(001)-oriented Ta2Ni3Ru3 surface (space group Pmmm) by r²SCAN -> γ_surf 3.0 J m-2
Ti6C3O2 (space group C2/m), (131) surface by r²SCAN -> γ_surf 1.8 J m-2
Ga16Mo7O42(SO6) (space group Fmmm), (010) slab by r²SCAN -> γ_surf 0.7 J m-2
Na2CdCl4 (space group Pbam), (011) surface by r²SCAN -> γ_surf 0.3 J m-2
(11-20)-oriented Bi2AsTe surface (space group R-3m) by r2SCAN+rVV10 -> γ_surf 0.4 J m-2
(110)-oriented Ti2VPd surface (space group P4/mmm) by r²SCAN -> γ_surf 2.0 J m-2
Ba3MgSi2O8 (space group P-3), (2-1-11) surface by r²SCAN (remark: may be polar) -> γ_surf 1.0 J m-2
(001)-oriented SrAg2In2 surface (space group Pnma) by r²SCAN -> γ_surf 0.8 J m-2
(10-11)-oriented ThNi4B surface (space group P6/mmm), spin-unpolarized by r²SCAN -> γ_surf 2.0 J m-2
(201)-oriented Hg4SiSe6 surface (space group Cc) by r2SCAN+rVV10 -> γ_surf 0.4 J m-2
(001)-oriented Hf3ZrN surface (space group Cm) by r²SCAN -> γ_surf 1.9 J m-2
(10-11)-oriented LaAgF4 surface (space group P-6) by r²SCAN -> γ_surf 0.7 J m-2
Sc3AgN (space group Imma), (101) surface by r²SCAN -> γ_surf 1.4 J m-2
Al3Si (space group Pm-3m), (111) surface by r²SCAN -> γ_surf 0.7 J m-2
(100)-oriented La4Mg3O9 surface (space group Cc) by r²SCAN (remark: may be polar) -> γ_surf 1.0 J m-2
(130)-oriented Ba2Ni3N2 surface (space group Aea2) by r²SCAN -> γ_surf 0.8 J m-2
(10-10)-oriented NiPdSi surface (space group P-62m), spin-unpolarized by r²SCAN -> γ_surf 1.9 J m-2
(101)-oriented Cd3Zn12RuSe16 surface (space group I-42m) by r²SCAN -> γ_surf 0.4 J m-2
(112)-oriented YCu6Al6 surface (space group Immm) by r²SCAN -> γ_surf 1.7 J m-2
(210)-oriented TiIrSi surface (space group Pnma) by r²SCAN -> γ_surf 2.2 J m-2
(001)-oriented Sn2Te5 surface (space group C2/m) by r2SCAN+rVV10 -> γ_surf 0.3 J m-2
epsilon-NbN (space group P63/mmc), (10-12) surface by r²SCAN -> γ_surf 1.7 J m-2
Mg3ZrCu8 (space group P3m1), (10-10) surface by r²SCAN -> γ_surf 1.5 J m-2
(111)-oriented CeB4 surface (space group P4/mbm) by PBEsol -> γ_surf 2.4 J m-2